Calculated properties

Tl6TeO6 (space group R-3) was studied in r2SCAN meta-GGA, where its phonon cutoff frequency equals 634 1/cm, its average phonon wavenumber equals 210 1/cm, its Debye temperature from the first moment of the phonon density of states equals 403 K, its largest phonon DOS gap equals 60 1/cm, its vibrational zero-point energy equals 39.1 meV/atom and its c_V(298 K) equals 0.196 J/(g K).